- copper indium oxide (P3m1), (11-20) surface plane, 5.2 Å film: r2SCAN ionisation energy 4.70 eV
- boron nitride (F-43m), (110) surface plane, 6.4 Å film: PBEsol ionisation energy 6.55 eV
- BaZn2As2, (101) film, about 12 Å thick (on the ordered crystal's own axes), with P for the outermost As: PBEsol ionisation energy 4.36 eV
- Cu2ClBr (Pmc2_1), (010) surface plane, 13.2 Å film: PBE ionisation energy 4.63 eV
- diamond-cubic germanium, (001) surface plane, 8.6 Å film, hydrogen-capped: RPBE ionisation energy 4.77 eV
- chalcopyrite lithium indium telluride (I-42d), (110) surface plane, 4.6 Å film: PBE ionisation energy 5.57 eV
- CsCNS (Pnma), (100) surface plane, 7.9 Å film: PBE0@PBE ionisation energy 6.56 eV
- Mo3WTe8, sheet: HSE06 (remark: doubtful: the step to a band edge, which was taken from another method's bands, may not hold here) ionisation energy 5.16 eV
- CsGaS2-mC16, (001) surface plane, 8.3 Å film: HSE06@PBE ionisation energy 6.06 eV
- Al5P2As3 (Cm), (010) surface plane, 7.9 Å film: revPBE+D3(BJ) ionisation energy 5.45 eV
- Sn3SSe5, neutral Se vacancy (site 1 of 5) in a sheet, 27-atom cell: PBEsol (remark: doubtful) ionisation energy 5.50 eV
- Ga5As4Sb (Imm2), (100) surface plane, 8.2 Å film: PBEsol ionisation energy 4.89 eV
- zirconium molybdate (P-3m1), 2D slab, 2 layers: r2SCAN+D3(BJ) ionisation energy 9.22 eV
- tetragonal cesium bifluoride, (100) surface plane, 12.2 Å film: LDA ionisation energy 7.62 eV
- BaSrBi4O8, 2D slab: HSEsol (remark: doubtful) ionisation energy 5.78 eV
- GeSiO4 (P-42_1m), (001) surface plane, 16.7 Å film: PBE+D3 ionisation energy 6.21 eV
- SnGeO4 (Cmmm), (100) surface, 9.7 Å film: HSE06@PBE ionisation energy 9.11 eV
- InGa2Al3Te6, 2D slab: revPBE (remark: doubtful) ionisation energy 5.08 eV
- Ga2AlAs3, thin (11-20)-oriented layer, about 8 Å thick ({110} on the underlying cubic axes), with N for the outermost As: LDA ionisation energy 4.95 eV
- cadmium oxide, thin (110)-oriented layer, about 9 Å thick: WC ionisation energy 5.76 eV
- AlCu2InO4 (P-3m1), (11-20) surface plane, 6.2 Å film: PBE ionisation energy 4.72 eV
- cotunnite-type CaH2 (Pnma), (010) surface, 3.6 Å film: HSE06@PBE ionisation energy 6.17 eV
- wurtzite indium nitride, (11-20) surface plane, 3.5 Å film: PBEsol ionisation energy 5.54 eV
- CdZnCl4 (C2/m), sheet, 2 layers: PBE+D3(BJ) ionisation energy 7.82 eV